DFT results

At the r2SCAN meta-GGA level, MgTi4GaC2 [P-6m2] shows a theoretical density of 4.42 g/cm³.
At the r2SCAN meta-GGA level, Ge3PO4F3 [#146] shows a theoretical density of 3.47 g/cm³.
At the r2SCAN+rVV10 level, WTa2Te2Se4 [#156] shows a theoretical density of 8.54 g/cm³.
According to r2SCAN+rVV10, Yb2CdSe4 [Fd-3m] has a theoretical density of 6.64 g/cm³. In the lab, it shows a density of 6.6 g/cm³ (spinel).